First-principles data

Task: estimate the HISS result for CaSrSeTe (R3m).
Answer: calculated lowest direct band-gap energy E_dir 3.621 eV

Task: estimate the DFT-HSE06 result for Ba4N2HBr (R-3m) (+1.5% biaxial strain in the (0001) plane, other dimensions held).
Answer: calculated lowest direct band-gap energy E_dir 2.076 eV